InGaAl2AsP2Sb (Pm), shear strain of +0.75% between the [001] and [010] directions by MS2 → electron effective mass m* 0.18 m_0
InGaPAs (I212121), uniaxial strain ε = -1% along [010] by GGA-PBEsol → electron effective mass m* 0.03 m_0
MgCd2ZnO4 (P3m1) by GGA-PBE → electron effective mass m* 0.11 m_0
WO3 (P1), -0.75% biaxial strain in the (001) plane by GGA-PBE (remark: doubtful) → electron effective mass m* 2.24 m_0; vs experimental value: unstrained WO3 (P21/c): electron mass = 0.9 m_e (298 K, approximate value)
Li2Sr2CTe (Pmn21), uniaxial strain ε = +1.6% along [100] by GGA-PBE (remark: doubtful) → electron effective mass m* 0.23 m_0
Ag2BiNbO6 (R-3), under 2 GPa pressure by r2SCAN meta-GGA → electron effective mass m* 0.59 m_0
NaSb2NbO6 (P4mm) by r2SCAN+rVV10 → electron effective mass m* 0.57 m_0
RbLiPb2Cl6 (P4/mmm), under 3 GPa pressure by GGA-PBE → electron effective mass m* 0.53 m_0
rhombohedral BFO (R3c), biaxially strained by +3.6% in the (0001) plane by GGA-PBEsol (remark: doubtful) → electron effective mass m* 3.22 m_0
Ag2SnF6 (P-31m) by PBE+D3 → electron effective mass m* 0.47 m_0
ordered K0.5Rb0.5H (P4/mmm) by WC+SOC (remark: doubtful) → electron effective mass m* 0.42 m_0
β-Zr2N2S by PBE+SOC → electron effective mass m* 0.43 m_0